At the PBE+D4 level, ordered Ga$_{0.5}$Al$_{0.5}$N(11-20) (space group P3m1, no. 156) (d$_{slab}$ = 7.9 Å) shows a CBM depth below vacuum of 3.50 eV.